compound & symmetry & system & functional & remark & local spin population from Voronoi analysis [electrons] \\
\hline
beta-Si3N4 & P63/m & Hf on Si's site next to interstitial O, charge -1, spin 1/2, about C1 symmetry, nucleus: Si with 4 N at 1.76 to 1.85 Å and 1 O at 1.79 Å, 1.79 Å from the atom with the most spin & r2SCAN on HSE06 geometries & this charge is never the stable one & -0.010 \\